Computed values

Compound, Space group, Method, ε_2 at 3 eV excluding the intraband (Drude) term, ε_2 at 5 eV excluding the intraband (Drude) term
orthorhombic Tl₃Se₂S, Immm, r2SCAN+rVV10, 6.3, 5.7
Nb3W2Mo2, P-1, DFT (r2SCAN), 19, 23
La2NiCu2, C2/m, DFT (r2SCAN), 10, 5.2
rhombohedral Ta₂Be₁₇, R3̄m, DFT (r2SCAN), 13, 12